reaction Ta((CH3)3CN)(N(CH3)2)(NH3)* → Ta((CH3)3CN)(NH3)* + N(CH3)2* on N-terminated ε-TaN(10-11) | r2SCAN+rVV10//rev-vdW-DF2 (remark: this method puts whole depositions too far uphill) | reaction energy (each species adsorbed separately): 0.26 eV
aqueous cleavage of the Si-O bond of Si(OH)3-OH by HF with HCl, 3 additional explicit water molecules, 1 M preassociated etchant, alternative associative pathway, not the lowest path found | r2SCAN-D4/SMD//B3LYP-D4 (remark: this method missed its lab check) | Gibbs energy barrier at 25 °C (largest rise from the reactants or any minimum reached first): 56.8 kJ/mol
[Mn(C3H4N2)(OH)(H2O)4]+ in aqueous media, octahedral, sextet, ligand bound by 1 ring N, protonated at ring N; ligand, in any protonation state: pyrazole | B3LYP-D4/C-PCM with no outer waters | highest harmonic wavenumber: 3836 cm-1
monoclinic HfO2 (P21/c), interstitial B, net spin 0 μB at charge -1 and 1 μB at charge -2 | HISS (remark: one charge is never the lowest (negative U); such barriers missed their lab check, and real ones can be far lower) | classical capture barrier from the configuration-coordinate curves (electron capture at charge -1): 0.11 eV